{"formula": "In-Ga-Zn oxide (amorphous, 2:3:1 metal atomic ratio)", "case": "O atom (bonded to 1 In, 1 Ga and 2 Zn at 1.91 to 2.20 Å), quenched, defect-free, sample ID 3", "xc": "DFT-r2SCAN", "remark": "such values missed their lab check; a learned potential made the glass", "quadrupole coupling C_Q of ¹⁷O [MHz]": 2.32, "field-gradient asymmetry η": 0.37}